Calculated properties

LaHfN2 (space group R-3m)
functional: r²SCAN
density: 10.04 g/cc
signed distance to the hull of all other phases (positive above): -9 meV atom⁻¹
cohesion energy: 6.77 eV atom⁻¹
density of states at the Fermi energy: 0.27 per eV per atom